First-principles data

With PET-OMAD-S (machine-learned potential), we obtain for TiSiSb (space group P4/nmm, no. 129) an isotropic shear modulus μ (Hill approximation) of 83.54 GPa, a VRH-averaged elastic modulus E of 201.2 GPa, an elastic constant C11 of 187.0 GPa, an elastic constant C12 of 92.19 GPa, an elastic constant C13 of 64.67 GPa and an elastic constant C33 of 202.3 GPa.
Calculations on Sn4BiAsP (space group P21/m) with HSE06 hybrid DFT yield a near-Fermi-level density of states (DOS, window half-width ≈ 0.4 eV) of 0.330 states/eV per atom.
Calculations on AgK2Fr3P2 (space group R-3m, no. 166) with GGA-PBEsol (remark: doubtful) yield an ε∞ (isotropic average) of 7.658 and a directionally averaged long-wavelength refractive index of 2.767.
Calculations on Ru substituting for Fe (next to 6 Fe and 2 Mn) in MnFe4Co2 (space group Fmm2) (25% Ru) with GGA-PBEsol (remark: doubtful) yield a cell length a of 2.677 Å, a lattice constant b of 4.221 Å, a unit-cell edge length c of 28.01 Å, an average bond length at the dopant site (8 nearest neighbors) of 2.509 Å and a relative variation of the volume per atom of 4.266 %.
Calculations on Sn4AgRh2(10-11) (space group R-3m, no. 166) (3.6 Å thick film) with r2SCAN meta-GGA yield an E_vac − EF of 4.33 eV.
Calculations on neutral antisite Ir on the Zn sublattice in ZnIr7 (space group Fm-3m, no. 225) (32-atom simulation cell, Ir-rich chemical potentials) with HSE06 hybrid DFT (remark: doubtful: it includes the strain energy of another functional's geometry) yield a formation energy E_f of 0.12 eV.
Calculations on Mn substituting for Pt in fct PtCo (25% Mn substitution) with HSE06 hybrid DFT yield a near-Fermi-level density of states (DOS, window half-width ≈ 0.4 eV) of 0.351 states/eV per atom, a spin polarization ratio near the Fermi energy of -41.28 %, a total spin moment per cell of 13.57 μ_B and a maximum site-projected spin moment of 4.195 μ_B.
With HSE06 hybrid DFT, we obtain for Ge substituting for Ga in SnGaNi (space group F-43m, no. 216) (sublattice concentration 1/8) a near-Fermi-level density of states (DOS, window half-width ≈ 0.4 eV) of 0.279 states/eV per atom.